Simulation summary

1. AlB2-type ZrB2 in P6/mmm, Ce_Zr center, 1 in 8: LDA density of states within about 0.4 eV of the Fermi level 0.286 states/eV per atom
2. ZrPtS3Te in P3m1, S_Te× center, 24-atom cell: rVV10 density of states within about 0.4 eV of the Fermi level 0.225 states/eV per atom
3. MgNi4O8 in R-3m, N_O center (3-fold site), 12.5% N: r2SCAN (remark: doubtful: the moment doesn't fit the electron count, so bands are partly filled on this k-mesh) calculated widest gap near the Fermi level 0.522 eV, calculated gap between filled and empty levels 0.000 eV
4. Hf5Al2N3 in R-3m, neutral C interstitial, 40-atom cell, from the pure elements: OFR2 (remark: doubtful: it includes the strain energy of another functional's geometry) formation energy 0.64 eV
5. SrGe2I6, V_I× center (next to 3 Ge) in a sheet, 27-atom cell: HSE12s electron affinity 4.24 eV
6. Sr2Ag2Ge in C2/c, (010) facet, 11.9 Å film: rev-vdW-DF2 calculated band gap 0.00 eV
7. PdAuSn6Sb2 in C2: PBEsol (remark: without LO-TO splitting) highest zone-center phonon 152 cm⁻¹
8. Sc3In2GaN6 in P-3m1, V_N× center (next to 6 Sc), 36-atom cell, from the pure elements: PBEsol formation energy 3.73 eV
9. Ba6Mg6AsP5H6 in P31m: r2SCAN volume 21.5 Å³ per atom
10. Co2Al3 in R-3m: r2SCAN formation energy -0.16 eV per atom
11. VNi2Zn in P4/mmm, (110) facet, 3.6 Å film: r2SCAN+rVV10 surface energy 2.61 J/m²
12. HFeO2 in P1: HSE06 calculated widest gap near the Fermi level 3.305 eV, calculated gap between filled and empty levels 3.305 eV, largest spin moment on one atom 4.185 μB; vs experimental value: HFeO2 (α (goethite), Pnma): ordered moment = 4 μB (for Fe)
13. YSc2AlO6 in R3, In_Al center, 1 in 4: HSE06 calculated widest gap near the Fermi level 6.142 eV, calculated gap between filled and empty levels 6.142 eV
14. Cu4GaFe3S8 in C2: PBEsol (remark: not the ground state; doubtful: it relaxed to a cell whose proportions differ from the given one's by over 8%) formation energy -0.37 eV per atom
15. Sc6O5 in C2/m, (010) facet, 4.7 Å film: HSE06 (remark: doubtful: it includes the strain energy of another functional's geometry) surface energy 1.39 J/m²
16. magnesiocoulsonite (MgV2O4), Cr_Mg center, 1 in 4: HSE06 (remark: not the ground state) density of states within about 0.4 eV of the Fermi level 0.011 states/eV per atom, net spin moment of the cell 20 μB, largest spin moment on one atom 3.161 μB